Calculated properties

When CaMg2Sb2O8 (P-3) is calculated with r2SCAN+rVV10, the volume per atom is 15.9 Å^3/atom.
When CsScS2 (P6_3/mmc) (under 6 GPa) is calculated with mTASK, the theoretical energy gap is 2.94 eV.
When MgTiN2 (R-3m) (at 1.5 GPa) is calculated with HSE06, the lattice parameter a is 2.992 Å, the lattice parameter c is 14.86 Å, the calculated density is 4.333 g/cm³, the average distance from each atom to its closest neighbor is 2.096 Å, the distance from nitrogen to the closest atom in its first coordination shell is 2.065 Å and the longest N bond length in the first coordination shell is 2.189 Å.
We ran HSE06 on Ca3ZnAl3Ga2 (P-62m) (with the lattice vectors of Ca3ZnAl3Sn2) and found that its DOS near EF (about ±0.2 eV) is 0.382 states/eV per atom.
We ran MACE-MPA-0 (machine-learned potential) on V8Pd (I4/mmm) and found that its volume per atom is 13.5 Å^3/atom.
When ordered Mg0.4Zn0.6Se (I-4m2) is calculated with TM, the electron effective mass is 0.15 m₀.
We ran LDA on TiSnSe4 (C2/m) and found that its DOS near EF (about ±0.2 eV) is 0.409 states/eV per atom.
When LaCu2Au (P4/mmm) is calculated with HSE06, the C13 is 50.63 GPa, the C33 is 69.60 GPa, the C44 is 9.11 GPa, the Voigt-Reuss-Hill Poisson ratio ν_VRH is 0.426, the longitudinal acoustic velocity (polycrystalline average) is 2.866 km s⁻¹ and the vt (polycrystal) is 1.026 km s⁻¹.
When VWP2 (Pmc2_1) is calculated with optB88-vdW, the DOS near EF (about ±0.2 eV) is 0.596 states/eV per atom.
We ran evGW0@r2SCAN on CdScAlSe3Te (P1) and found that its theoretical energy gap is 3.08 eV.
When CsAuF6 (cesium hexafluoroaurate) (R-3) (-2% biaxial strain parallel to (10-10)) is calculated with PBEsol, the strain energy is 1.261 meV atom⁻¹ and the ⟨σ∥⟩ (tension positive) is -0.568 GPa.
When PbCaS2 (R-3m) is calculated with LDA, the direction-averaged hole mass mh (harmonic mean) is 0.292 m₀.
When LiCdBO3 (P-1) is calculated with M06-2X, the theoretical minimum vertical band gap is 7.276 eV.
We ran PET-MAD-S 1.6 (machine-learned potential) on SrLuAgSe3 (C2/m) and found that its shear modulus (VRH average) is 24.96 GPa, its Hill-averaged Young's modulus is 64.87 GPa, its highest Γ-point phonon frequency of the simulation cell is 190.6 cm^-1, its Voigt-Reuss-Hill Poisson ratio ν_VRH is 0.300, its longitudinal acoustic velocity (polycrystalline average) is 3.645 km s⁻¹ and its vt (polycrystal) is 1.949 km s⁻¹.
We ran PBEsol on Sr2Br3Cl (P-4m2) and found that its electron effective mass is 0.32 m₀.
We ran r2SCAN on CdBiP (I2_12_12_1) and found that its volume per atom is 27.7 Å^3/atom.
When Hf2Pd (I4/mmm) is calculated with PET-OMAD-S (machine-learned potential), the C44 is 77.30 GPa, the Voigt-Reuss-Hill Poisson ratio ν_VRH is 0.345, the longitudinal acoustic velocity (polycrystalline average) is 3.798 km s⁻¹, the vt (polycrystal) is 1.847 km s⁻¹ and the θD from elastic constants is 232.0 K.
We ran PET-OMAD-S (machine-learned potential) on AgZr2Al (P4/mmm) and found that its C44 is 69.35 GPa, its Voigt-Reuss-Hill Poisson ratio ν_VRH is 0.305, its longitudinal acoustic velocity (polycrystalline average) is 4.809 km s⁻¹, its vt (polycrystal) is 2.545 km s⁻¹ and its θD from elastic constants is 318.3 K.
We ran r2SCAN+rVV10 on BeZnTe2 (Pmc2_1) and found that its theoretical minimum vertical band gap is 2.305 eV.
When SnGeSeTe (P2_1/m) (under uniaxial strain of -1% in the [010] direction) is calculated with rVV10 (remark: without LO-TO splitting), the highest optical phonon frequency at Γ is 189 cm^-1.
We ran r2SCAN on TiSi3C4 (Amm2) (-2% biaxial strain parallel to (001)) and found that its longest C bond length in the first coordination shell is 2.001 Å and its strain perpendicular to the (001) plane is 1.662 %.
When K2LaBiTe4 (P2/m) is calculated with PBEsol, the vt (polycrystal) is 1.682 km s⁻¹ and the θD from elastic constants is 167.3 K.
We ran SevenNet-l3i5 (machine-learned potential) on B27 titanium monosilicide (-0.5% biaxial strain parallel to (001)) and found that its strain energy is 0.689 meV atom⁻¹ and its ⟨σ∥⟩ (tension positive) is -1.488 GPa.
We ran r2SCAN on CdAg2TiS4 (I-4) and found that its lowest zone-centre optic mode frequency (negative when imaginary) is 31.67 cm^-1.